Simulation summary

Q: What does GGA-PBEsol give for BaSbH [P1]?
A: The elastic Debye temperature θ_D is 193.4 K.

Q: What does MACE-MPA-0 (machine-learned potential) give for V1 W1 [Pm-3m, No. 221]?
A: The elastic Debye temperature θ_D is 324.1 K.

Q: What does GGA-PBEsol give for Pb1 Ti5 [Cmmm, No. 65]?
A: The elastic Debye temperature θ_D is 336.9 K.

Task: estimate the PET-OMAD-S (machine-learned potential) result for vanadium digermanide [I4/mmm, No. 139].
Answer: elastic Debye temperature θ_D 491.0 K